First-principles data

BaNI [C2/m] was studied in r2SCAN+rVV10, where its magnetic moment per atom equals 0.06 μB per atom.
C14 Laves phase Na2Ba [P63/mmc] was studied in DFT (r2SCAN), where its magnetic moment per atom equals 0.00 μB per atom.
Ti3Ta2Sb [P-3m1] was studied in DFT (r2SCAN), where its magnetic moment per atom equals 0.00 μB per atom.
ScCoAl2 [Fm-3m] was studied in DFT (r2SCAN), where its magnetic moment per atom equals 0.00 μB per atom.
Within DFT (r2SCAN), LiF [P4/mmm] is found to have a magnetic moment per atom of 0.00 μB per atom.
Within DFT-PBEsol, MgPd3In2 [P6/mmm] is found to have a magnetic moment per atom of 0.00 μB per atom.
Within DFT (r2SCAN), ScO(OH)·H2O [P21] is found to have a magnetic moment per atom of 0.00 μB per atom.
bismuth cobaltate [Cc] was studied in r2SCAN+U, where its magnetic moment per atom equals 0.00 μB per atom.
Within DFT (r2SCAN), PtZr2N2 [I4/mmm] is found to have a magnetic moment per atom of 0.00 μB per atom.
Within DFT (r2SCAN), Rh6Sn5B2 [P-62m] is found to have a magnetic moment per atom of 0.00 μB per atom.
Within DFT (r2SCAN), Sm2ONCl [P3m1] (remark: 4f moments left out) is found to have a magnetic moment per atom of 0.00 μB per atom.
SrCaPd4 [F-43m] was studied in DFT (r2SCAN), where its magnetic moment per atom equals 0.00 μB per atom.